Simulation summary

crystal  symmetry  theory  remark  enthalpy of mixing ΔH_mix from the P213 end members CoPS and CoPSe [meV atom⁻¹]
monoclinic Co2P2SeS  P21, No. 4  DFT (LDA)  doubtful: it includes the strain energy of another functional's geometry  17.04